Calculated properties

Formula  Symmetry  System  Functional  Remark  Result
rhombohedral S1 Sb2 Se2  R-3m, rhombohedral  antimony vacancy diffusion, ion charge: 3, path: the easiest  r2SCAN+rVV10 on a learned potential's paths  -  migration energy 0.85 eV
monoclinic Cu1 Nb1 Te2  P21/m, monoclinic  -  r²SCAN  -  closest Cu–Cu contact distance 2.51 angstrom; minimum Cu–Te interatomic distance 2.59 angstrom; minimum Nb–Te interatomic distance 2.78 angstrom
tetragonal Ag1 Cu1 Ga1 In1 Te4  I-4, tetragonal  (001)-oriented surface, terminated by a half layer of CuIn over 2 Te  r2SCAN+rVV10  -  mean E_surf 0.62 J/m²; mean tensile surface stress averaged over in-plane directions 0.9 N/m
rhombohedral Ge1 Rh1 Te3  R-3, rhombohedral  missing rhodium atom (v_Rh), under the most favorable growth conditions for the defect  r2SCAN+rVV10 with HSE06 band edges  further charges may be stable  ΔE_f(q = 0) with the Fermi energy at the VBM 1.54 eV; ΔE_f(q = -1) with the Fermi energy at the VBM 1.62 eV; ΔE_f(q = -2) with the Fermi energy at the VBM 2.13 eV; ΔE_f(q = -3) with the Fermi energy at the VBM 2.81 eV
tetragonal Ag2 Hg1 S4 Si1  I-42m, tetragonal  (001)-oriented surface, terminated by a half layer of Ag over 2 S  r²SCAN  -  isotropic part of the surface stress tensor (positive for tension) -0.1 N/m
thortveitite-type In2Si2O7  -  indium self-interstitial (In_i)  r2SCAN with HSE06 band edges  further charges may be stable  charge-state transition level (3+/+) referenced to the VBM 3.02 eV; charge-state transition level (3+/+) under the CBM 1.70 eV
K3SmAs2S8  C2/c  (11-1) surface, ending in half a plane of K over half a plane of K, half a plane of K and 3 S  r2SCAN+rVV10  -  surface energy σ 0.3 J/m²
triclinic Fe1 P4 Si4  P1, triclinic  carbon substitutional on phosphorus (C_P), Wyckoff position 1a at (0.76, 0.64, 0.56), chemical potentials most favourable to the defect  r2SCAN with HSE06 band edges  further charges may be stable  formation energy ΔE_f with the Fermi level at the center of the bandgap 1.50 eV
tetragonal Al3 Cu1 Ni2  P4/mmm, tetragonal  (100)-oriented surface, terminated by a half layer of Ni2Cu over 3 Al  r²SCAN  -  surface energy σ 2.3 J/m²
GeNb3S6  P63/mcm  neutral Nb vacancy, site 2a at 0 0 0.25, Nb-rich  r²SCAN  -  formation energy 4.9 eV
Sr(NO3)2  Pa-3  Y on Sr's site, in equilibrium with the phases into which the crystal would decompose  r2SCAN with HSE06 band edges  -  formation energy ΔE_f with the Fermi level at the center of the bandgap 2.64 eV
rock-salt NaI  -  iodine vacancy diffusion, 1+ charge state  HSE  -  E_m (shortest jump, 4.57 Å) 0.69 eV